Simulation summary

CH2OH adsorbed on Pt(111) was studied in rev-vdW-DF2 (remark: this method missed its lab check), where its ΔE_f (vs. CH4(g), H2O(g), H2(g)) equals 0.80 eV.
interstitial oxygen in low-density amorphous InGaZnO4 (4.75 g/cm³) (at a site where it rests at charge 0 as a peroxide ion, with O bonded to Ga at 1.94 Å, Zn at 2.21 Å, and O bonded to Ga at 2.05 Å, In at 2.21 Å, Fermi level at the conduction band minimum, against ½O2) was studied in DFT-HSE06 (remark: a learned potential made the glass; not checked against measurements, and a related check on crystals missed; a single hole may be bound too weakly; one site in one model; includes a lasting rearrangement of the glass), where its defect formation energy, q = -1 equals -0.39 eV.
adsorbed CCHCH2CCCH2CHC on Ir(211) was studied in rev-vdW-DF2 (remark: this method missed its lab check), where its formation energy with CH4(g) and H2(g) as reference states equals 7.06 eV.
Within DFT-HSE06, interstitial hydrogen near the interfaces of SiO2 on the polar basal faces of 4H-SiC (0.6 Å into the amorphous SiO2 from interface 1, the Si face, (0001), of 4H-SiC against SiO2, bonded to 1 Si at charge +1, bonded to 1 Si at charge -1, Fermi level at the VBM of 4H-SiC, against H2 molecules) (remark: one site in one model; not checked against measurements) is found to have a formation energy (q = +1) of -1.38 eV, a formation energy (q = 0) of 0.00 eV and a formation energy (q = -1) of 2.25 eV.
Al(CH2CHCH2)Cl/IrAl(110) with mixed Al/Ir termination was studied in rev-vdW-DF2 (remark: this method missed its lab check), where its formation energy ΔE_f with respect to solid aluminum and gaseous CH4, HCl and H2 equals -0.55 eV.
Within DFT-r2SCAN, chlorine interstitial defect in a-Ga-Zn-O, Ga/Zn = 5/1 (vs. ½Cl2, Fermi level set to the CB edge, relaxed site structure for q = -1: twofold-coordinated chloride, r(Cl–Ga) = 2.34 Å and 2.42 Å) (remark: a learned potential made the glass; not checked against measurements; one site in one model) is found to have a defect formation energy, q = -1 of -1.10 eV.
Within optB88-vdW//rev-vdW-DF2, TaHCp adsorbed on N-terminated ε-TaN(10-11) (remark: the same calculation in rev-vdW-DF2 missed its lab check) is found to have a formation energy E_f with respect to solid tantalum and gaseous CH4 and H2 of 2.98 eV.
adsorbed CH3CH2CH2CH2 on Ru(10-11) was studied in rev-vdW-DF2 (remark: this method missed its lab check), where its formation energy with CH4(g) and H2(g) as reference states equals 1.55 eV.
Within RPBE//rev-vdW-DF2, Mo((CH3)3CN)(N(CH3)2) adsorbed on Si-terminated Mo5Si3(110) (remark: the same calculation in rev-vdW-DF2 missed its lab check; a ligand is bound by another atom than usual) is found to have a formation energy ΔE_f with respect to solid molybdenum and gaseous CH4, NH3 and H2 of 6.56 eV.
CNH/Al3Sc(111) with mixed Al/Sc termination was studied in rev-vdW-DF2 (remark: this method missed its lab check), where its ΔE_f (vs. CH4(g), NH3(g), H2(g)) equals 1.92 eV.
Within HISS, an interstitial O2 molecule in amorphous Ga-Zn oxide (Ga:Zn = 2:1) (at a site beside a void where it rests at charge 0 as a triplet O2 molecule, with O bonded to Zn at 2.34 Å, and O bonded to no metal, Fermi level at the conduction band minimum, against O2 gas) (remark: a learned potential made the glass; not checked against measurements, and a related check on crystals missed; without dispersion; one site in one model; includes a lasting rearrangement of the glass) is found to have a defect formation energy, q = 0 of 1.09 eV.
adsorbed CNH2 on Co(0001) was studied in RPBE//rev-vdW-DF2 (remark: the same calculation in rev-vdW-DF2 missed its lab check), where its ΔE_f (vs. CH4(g), NH3(g), H2(g)) equals 1.81 eV.
Within DFT-HSE06, interstitial H atom in the vicinity of the a-HfO2/a-In3GaZn2O8 interface (within amorphous In3GaZn2O8, 3.0 Å off interface 1, attached to 1 O in charge state q = +1, to 1 Ga and 1 In in charge state q = -1, electron chemical potential at the VBM of a-In3GaZn2O8, H2 molecules as reference) (remark: one site in one model; not checked against measurements) is found to have a formation energy (q = +1) of -2.85 eV, a formation energy (q = 0) of 2.39 eV and a formation energy (q = -1) of 3.81 eV.
CH3CH(CH3)NCHCNC(CH2)CH3 adsorbed on Si-terminated NiSi2(111) was studied in optB88-vdW//rev-vdW-DF2 (remark: the same calculation in rev-vdW-DF2 missed its lab check), where its ΔE_f (vs. CH4(g), NH3(g), H2(g)) equals 6.99 eV.
Pt(cod) adsorbed on Si-terminated PtSi(011) (axes b < a < c) (cod: 1,5-cyclooctadiene) was studied in r2SCAN+rVV10//rev-vdW-DF2 (remark: the same calculation in rev-vdW-DF2 missed its lab check), where its formation energy E_f with respect to solid platinum and gaseous CH4 and H2 equals 6.84 eV.
an N vacancy near the interface of Si3N4 on the polar faces of GaN (3.3 Å into the GaN from interface 2, the N face, (000-1), of GaN against Si3N4, at a site bonded to 4 Ga, Fermi level at the VBM of GaN, against N2 molecules) was studied in DFT-HSE06 (remark: one site in one model; not checked against measurements), where its formation energy (q = +3) equals -0.56 eV, its formation energy (q = +2) equals 0.12 eV, its formation energy (q = +1) equals 0.75 eV, its formation energy (q = 0) equals 3.66 eV and its formation energy (q = -1) equals 6.64 eV.